Calculated properties

RuTiSi (P-62m) by SCAN (remark: doubtful: the average over energy may be far from the value at the Fermi level itself, and can even change the other way) → electronic DOS in a window of about ±0.4 eV centered on the Fermi energy 0.616 states/eV per atom
ZrSc2S3 (P63/mmc) by r2SCAN → electronic DOS in a window of about ±0.4 eV centered on the Fermi energy 0.441 states/eV per atom
Ga2Co (Fddd) by optPBE-vdW → electronic DOS in a window of about ±0.4 eV centered on the Fermi energy 0.637 states/eV per atom
GaTi3Zr3Sb2 (P-62m), hafnium substituting for titanium (Hf_Ti), with 11.1% hafnium by PBEsol → electronic DOS in a window of about ±0.4 eV centered on the Fermi energy 0.583 states/eV per atom
HgCdS2 (P4/mmm) by mTASK → electronic DOS in a window of about ±0.4 eV centered on the Fermi energy 0.190 states/eV per atom
AlCoY2 (P4/mmm) by HSE06 → electronic DOS in a window of about ±0.4 eV centered on the Fermi energy 0.402 states/eV per atom, near-E_F spin polarization 17.93 %, largest on-site spin moment 1.776 μ_B
Sc8Se3S4 (C2/m) by OFR2 → electronic DOS in a window of about ±0.4 eV centered on the Fermi energy 0.535 states/eV per atom
Al3NiPt2 (R3m), gallium substituting for aluminum (Ga_Al) (site 2 of 3), with 4.76% gallium by r2SCAN → electronic DOS in a window of about ±0.4 eV centered on the Fermi energy 0.473 states/eV per atom
NiCaSb2 (P4/nmm), neutral antimony-on-nickel antisite defect (Sb_Ni), 32 atoms per supercell by v2-sregTM → electronic DOS in a window of about ±0.4 eV centered on the Fermi energy 0.499 states/eV per atom
Al4Au3IrLa2 (P-4m2), neutral aluminum-on-gold antisite defect (Al_Au) (5-fold site), 30 atoms per supercell by PBEsol → electronic DOS in a window of about ±0.4 eV centered on the Fermi energy 0.561 states/eV per atom
Zn3Ti3N (Fd-3m), sulfur substituting for nitrogen (S_N), 1/4 substitution by r2SCAN → electronic DOS in a window of about ±0.4 eV centered on the Fermi energy 0.664 states/eV per atom
Al6NbTi5 (Immm) by rev-vdW-DF2 → electronic DOS in a window of about ±0.4 eV centered on the Fermi energy 0.802 states/eV per atom
rock-salt ZrN (Fm-3m), V substituting for Zr, 12.5% V by r2SCAN → electronic DOS in a window of about ±0.4 eV centered on the Fermi energy 0.280 states/eV per atom, near-E_F spin polarization -9.86 %, total spin magnetic moment of the cell 1.711 μ_B, largest on-site spin moment 2.019 μ_B
CrTi2CN2 (I4mm), neutral nitrogen self-interstitial (N_i), 30 atoms per supercell by r2SCAN (remark: not the ground state) → electronic DOS in a window of about ±0.4 eV centered on the Fermi energy 0.231 states/eV per atom, near-E_F spin polarization -22.47 %, total spin magnetic moment of the cell 12.24 μ_B, largest on-site spin moment 2.345 μ_B
InPt9Ti2 (P4/mmm), neutral platinum vacancy defect (Vac_Pt) (site 2 of 4), 24 atoms per supercell by PBEsol → electronic DOS in a window of about ±0.4 eV centered on the Fermi energy 0.405 states/eV per atom
Cu2Pd7 (C2/m) by AM05 → electronic DOS in a window of about ±0.4 eV centered on the Fermi energy 1.264 states/eV per atom
Hf5Te4 (I4/m), antimony substituting for hafnium (Sb_Hf) (12-fold site), 1/15 substitution by vdW-DF-cx → electronic DOS in a window of about ±0.4 eV centered on the Fermi energy 0.552 states/eV per atom
GaMg8 (I4/mmm) by r2SCAN → electronic DOS in a window of about ±0.4 eV centered on the Fermi energy 0.367 states/eV per atom
B2 AlRu (Pm-3m), tantalum substituting for ruthenium (Ta_Ru), 1/16 substitution by PBEsol → electronic DOS in a window of about ±0.4 eV centered on the Fermi energy 0.607 states/eV per atom
α-HfSb2 by HISS → electronic DOS in a window of about ±0.4 eV centered on the Fermi energy 0.198 states/eV per atom
MgIn8 (I4/mmm), Sn substituting for Mg, 1 in 4 by r2SCAN → electronic DOS in a window of about ±0.4 eV centered on the Fermi energy 0.437 states/eV per atom
Ta2RuCo3 (P63/mmc), neutral Co vacancy, 36-atom cell by PBEsol → electronic DOS in a window of about ±0.4 eV centered on the Fermi energy 1.213 states/eV per atom, near-E_F spin polarization -3.18 %, total spin magnetic moment of the cell 4.101 μ_B, largest on-site spin moment 0.521 μ_B
IrZr2 (I4/mcm), neutral iridium vacancy defect (Vac_Ir), 24 atoms per supercell by PBEsol → electronic DOS in a window of about ±0.4 eV centered on the Fermi energy 1.221 states/eV per atom
Rh3V (Pm-3m) by LDA → electronic DOS in a window of about ±0.4 eV centered on the Fermi energy 0.727 states/eV per atom
Pt4SrBa8 (P-1) by AM05 → electronic DOS in a window of about ±0.4 eV centered on the Fermi energy 0.584 states/eV per atom
CuPt5 (Cmmm) by PBEsol → electronic DOS in a window of about ±0.4 eV centered on the Fermi energy 1.067 states/eV per atom
Pd4Ga3Sn (R3) by r2SCAN → electronic DOS in a window of about ±0.4 eV centered on the Fermi energy 0.202 states/eV per atom
Nb5Se4 (I4/m), zirconium substituting for niobium (Zr_Nb) (12-fold site), 1/15 substitution by HSE06 → electronic DOS in a window of about ±0.4 eV centered on the Fermi energy 0.412 states/eV per atom
AgTa2F12 (P-1) by LDA → electronic DOS in a window of about ±0.4 eV centered on the Fermi energy 0.248 states/eV per atom
Pd9MnCr2 (P4/mmm) by EV93 → electronic DOS in a window of about ±0.4 eV centered on the Fermi energy 1.253 states/eV per atom, near-E_F spin polarization 37.58 %, largest on-site spin moment 3.994 μ_B
TaTiGe (I4/mmm), zirconium substituting for tantalum (Zr_Ta), 1/10 substitution by PBEsol → electronic DOS in a window of about ±0.4 eV centered on the Fermi energy 0.645 states/eV per atom
Ni3Cr (P4/mmm) by v2-sregTM → electronic DOS in a window of about ±0.4 eV centered on the Fermi energy 1.417 states/eV per atom